First-principles data

Calculations on hexagonal ScGa3C3(11-20) [P-6m2, #187] (thickness t = 3.4 Å) with r2SCAN yield a mean distance to the closest neighbouring atom of 1.978 Å, a slab thickness d between the centres of the outermost atoms of 2.099 Å and a minimum atomic pair distance r_min of 1.927 Å.
With PBE, we obtain for B2 nickel monoaluminide(110) (thickness t = 6.1 Å) a density of electronic states g(E) within roughly 0.2 eV on either side of the Fermi level of 0.505 states/eV per atom.
With PBEsol, we obtain for tetragonal ordered Sn0.75Ge0.25O2 [I-42m, #121] a formation energy from the elements of -1.66 eV/atom.
With BKS (force field), we obtain for the (100) facet of tetragonal SiO2 (silica) [I4_1/amd, #141] (thickness t = 7.0 Å) a specific surface energy of 3.08 J m-2. In the lab, SiO2 (phase not stated) shows a mean surface energy of 0.287 J/m².
Calculations on monoclinic In4Ga2AsP5 [Cm, #8] with rSCAN yield a theoretical bandgap energy of 1.10 eV.
With AM05, we obtain for hexagonal Mg2Sc [P6_3/mmc, #194] (remark: doubtful: it includes the strain energy of another functional's geometry) a formation energy from the elements of 0.03 eV/atom.
With PBE, we obtain for orthorhombic TiGaSb [Fdd2, #43] a density of electronic states g(E) within roughly 0.2 eV on either side of the Fermi level of 0.400 states/eV per atom.
With PBEsol, we obtain for the F_O defect in α-alumina (1 in every 24 substituted) an a-axis lattice constant of 4.823 Å, a unit-cell edge length c of 13.09 Å, a doped-site bond distance d_avg, averaged over the 4 nearest neighbours of 2.073 Å and a ΔV_atom/V_atom of 2.540 %.